Hf adatom on Rh(100) | transition-state theory on PBEsol with r2SCAN+rVV10's prefactor (remark: the same calculation in r2SCAN+rVV10 missed its lab check on barriers) | hopping rate per path in the easiest direction at 25 °C: 1.3e-05 s⁻¹ | hopping rate per path in the easiest direction at 100 °C: 0.036 s⁻¹ | hopping rate per path in the easiest direction at 250 °C: 300 s⁻¹ | hopping rate per path in the easiest direction at 400 °C: 45000 s⁻¹
Y adatom on Fe(100) | transition-state theory on RPBE (remark: the same calculation in r2SCAN+rVV10 missed its lab check on barriers; only a scale, as the barrier is under 3 kT) | hopping rate per path in the easiest direction at 250 °C: 2.2e+11 s⁻¹ | hopping rate per path in the easiest direction at 400 °C: 3.6e+11 s⁻¹
a single Mn adatom on Ta(110) under 1.5% of biaxial compression | transition-state theory on r2SCAN+rVV10 (remark: not checked against measurements) | hopping rate per path in the easiest direction at 25 °C: 1.3e+08 s⁻¹ | hopping rate per path in the easiest direction at 100 °C: 9.5e+08 s⁻¹ | hopping rate per path in the easiest direction at 250 °C: 9.1e+09 s⁻¹ | hopping rate per path in the easiest direction at 400 °C: 3.2e+10 s⁻¹
lone silicon adatom on monolayer WS2 | transition-state theory on HSE06//r2SCAN+rVV10 with r2SCAN+rVV10's prefactor (remark: the same calculation in r2SCAN+rVV10 missed its lab check on barriers; assumes that the spin changes freely along the path) | hopping rate per path in the easiest direction at 25 °C: 110000 s⁻¹ | hopping rate per path in the easiest direction at 100 °C: 2.9e+06 s⁻¹ | hopping rate per path in the easiest direction at 250 °C: 1.2e+08 s⁻¹ | hopping rate per path in the easiest direction at 400 °C: 9e+08 s⁻¹
single Al atom adsorbed on Ru(0001) at a biaxial strain of −1.5% | transition-state theory on RPBE with r2SCAN+rVV10's prefactor (remark: not checked against measurements; only a scale, as the barrier is under 3 kT) | hopping rate per path in the easiest direction at 400 °C: 3e+11 s⁻¹
a single In adatom on Hf(0001) | transition-state theory on PBEsol (remark: the same calculation in r2SCAN+rVV10 missed its lab check on barriers; only a scale, as the barrier is under 3 kT) | hopping rate per path in the easiest direction at 400 °C: 1.8e+11 s⁻¹
single Au atom adsorbed on Pt(111) at a biaxial strain of −1.5% | transition-state theory on r2SCAN+rVV10 (remark: not checked against measurements; the program warned about an electronic state) | hopping rate per path in the easiest direction at 25 °C: 1.1e+09 s⁻¹ | hopping rate per path in the easiest direction at 100 °C: 4.5e+09 s⁻¹ | hopping rate per path in the easiest direction at 250 °C: 2.3e+10 s⁻¹ | hopping rate per path in the easiest direction at 400 °C: 5.8e+10 s⁻¹
Ga adatom on Au(100) | transition-state theory on RPBE with r2SCAN+rVV10's prefactor (remark: the same calculation in r2SCAN+rVV10 missed its lab check on barriers) | hopping rate per path in the easiest direction at 25 °C: 460000 s⁻¹ | hopping rate per path in the easiest direction at 100 °C: 1.1e+07 s⁻¹ | hopping rate per path in the easiest direction at 250 °C: 4.5e+08 s⁻¹ | hopping rate per path in the easiest direction at 400 °C: 3.5e+09 s⁻¹
single Pt atom adsorbed on Cu(110) at a biaxial strain of −3% | transition-state theory on PBEsol with r2SCAN+rVV10's prefactor (remark: not checked against measurements; the adatom is metastable, as it's lower once it enters or rearranges the surface) | hopping rate per path in the easiest direction at 25 °C: 11000 s⁻¹ | hopping rate per path in the easiest direction at 100 °C: 510000 s⁻¹ | hopping rate per path in the easiest direction at 250 °C: 3.9e+07 s⁻¹ | hopping rate per path in the easiest direction at 400 °C: 4.3e+08 s⁻¹
a single Bi adatom on Pd(111) | transition-state theory on PBEsol (remark: the same calculation in r2SCAN+rVV10 missed its lab check on barriers) | hopping rate per path in the easiest direction at 25 °C: 1.5e+10 s⁻¹ | hopping rate per path in the easiest direction at 100 °C: 3.7e+10 s⁻¹
one adsorbed Ge atom on the bare (100) surface of MgO | transition-state theory on HSE06//r2SCAN+rVV10 with r2SCAN+rVV10's prefactor (remark: the same calculation in r2SCAN+rVV10 missed its lab check on barriers; assumes that the spin changes freely along the path) | hopping rate per path in the easiest direction at 25 °C: 0.35 s⁻¹ | hopping rate per path in the easiest direction at 100 °C: 110 s⁻¹ | hopping rate per path in the easiest direction at 250 °C: 80000 s⁻¹ | hopping rate per path in the easiest direction at 400 °C: 3e+06 s⁻¹
Fe adatom on Zn(0001) | transition-state theory on r2SCAN+rVV10 (remark: this method missed its lab check on barriers; only a scale, as the barrier is under 3 kT) | hopping rate per path in the easiest direction at 25 °C: 3.8e+11 s⁻¹ | hopping rate per path in the easiest direction at 100 °C: 5.7e+11 s⁻¹ | hopping rate per path in the easiest direction at 250 °C: 8.9e+11 s⁻¹ | hopping rate per path in the easiest direction at 400 °C: 1.1e+12 s⁻¹